Calculated properties

Formula  Case  Functional  Remark  Result
suspended 6-cation-layer-thick TiO$_{2}$ membrane cut parallel to the (101) plane of anatase (I41/amd)  2×1 supercell, non-passivated, 2 Ga_Ti and 1 V_O in each 39 Å² cell, dopants placed in the interior (middle) layers  r2SCAN on r2SCAN+rVV10 geometries  not checked against measurements  solution energy (taking up β-Ga2O3 and giving off rutile TiO2) 0.923 eV per Ga; magnitude of the change on doping in the vacuum-level step 0.05 eV
a free-standing (001) film of 6 cation layers cut from polar orthorhombic (Pca21) Hf0.5Zr0.5O2  polar axis c, Hf and Zr in alternate planes, 1×2 cell, with 2 × (OH⁻ added on the positive face and H⁺ added on the negative face), doped with 2 Ga for Hf and 1 O vacancy per 53 Å² cell, dopants in the outermost cation layer at the polarization's positive face  r2SCAN+rVV10  not checked against measurements  solution energy (taking up β-Ga2O3 and giving off monoclinic HfO2) 0.106 eV per Ga